Calculated properties

Compound; Theory; Remark; Mo-C distance in the transition state (breaking bond) [Å]; C-H distance in the transition state (forming bond) [Å]; Magnitude of the transition state's imaginary frequency (rigid slab) [cm-1]; Net Bader charge on the adsorbate in the transition state [e]; Zero-point correction to the forward barrier [eV]
reaction Mo((CH3)3CN)2(C2H5)Cl* + H* → Mo((CH3)3CN)2Cl* + C2H6* on Mo(110); rev-vdW-DF2; the barrier may be far too high, as the path may not begin at the reactant's lowest pose; 2.32; 1.58; 881; -1.72; -0.03